formula; case; method; remark; integrated s spin density within the atom's PAW sphere [electrons]; atomic p spin population (PAW sphere) [electrons]; d-orbital spin population in the atom's PAW sphere [electrons]
underdense amorphous InGaZnO₄ of density 5.24 g/cm³; "Ga atom (neighbours O at 1.82, 1.84 and 1.87 Å; nearest metal Zn at 2.89 Å; 1.75 Å from the defect) with the most spin in its sphere at an O vacancy holding one H (charge 0; as H on metal; the missing O was bonded to 1 Ga and 2 Zn; nearest metals Ga at 1.7 Å, Zn at 1.8 Å, Zn at 1.8 Å, In at 3.1 Å and Zn at 3.5 Å)"; HSE06 on r2SCAN geometries; "a learned potential made the glass; it may ionize in a larger cell; this form is never the stable one in HSE06"; 0.063; 0.084; 0.012